Compound, Space group, Functional, Theoretical band gap [eV]
hexagonal TiNiIr, P6₃/mmc, r2SCAN meta-GGA, 0.00